gallium nitride (GaN), defect pair of Ca at the Ga position and Be at the Ga position (Ca_Ga–Be_Ga), charge -1, spin 1/2, about C1 symmetry, nucleus: Ga with 4 N at 1.91 to 1.98 Å, 1.98 Å from the atom with the most spin
functional: DD-PBE0 on HSE06 geometries
nuclear quadrupole coupling constant (NQCC) of gallium-69: 15.5 MHz
spin-up minus spin-down electron count in the atom's Voronoi cell: -0.004 electrons

monoclinic gallium oxide, defect pair of Zr at the Ga position and Li at the Ga position (Zr_Ga–Li_Ga), charge +1, spin 1, on the Ga site with 4 O at a mean 1.84 Å and the Ga site with 6 O at a mean 2.00 Å, about C1 symmetry, nucleus: Ga with 6 O at 1.93 to 2.06 Å, 2.01 Å from the atom with the most spin
functional: DD-PBE0 on HSE06 geometries
nuclear quadrupole coupling constant (NQCC) of gallium-69: 12.5 MHz
spin-up minus spin-down electron count in the atom's Voronoi cell: -0.007 electrons